Computed values

Crystal & Space group & System & Method & Remark & Workfunction [eV] & experiment \\
\hline
nickeline (NiAs) & P63/mmc & (11-20) surface, 5.4 Å film & LDA & - & 5.09 & - \\
NbO$_{4}$W(1 0 0) slab & Cmmm & 7.0 Å thick layer & r²SCAN & - & 5.21 & - \\
Al$_{4}$HgNi(11$\bar{2}$0) slab & R$\bar{3}$m & 8.3 Å thick layer & LDA & - & 4.32 & - \\
TiO & P-62m & (10-10) surface, 16.0 Å film & LDA & - & 3.61 & TiO (phase not stated): work function 4.7 eV (photoemission spectroscopy) \\
CoFeNi & - & slab model of the (100) surface, approximately 12 Å in thickness, {0001}-oriented with respect to the parent hexagonal axes & r²SCAN & doubtful & 4.96 & - \\
LaO(1 1 0) slab & Fm$\bar{3}$m & 10.8 Å thick layer & PBE+D3 & - & 2.45 & - \\
La4BiSb & I4mm & (100) surface, 4.7 Å film & GGA-PBE & - & 2.76 & - \\
AuAg & Pmmn & (010) surface, 6.1 Å film & PBE+D3(BJ) & - & 4.69 & - \\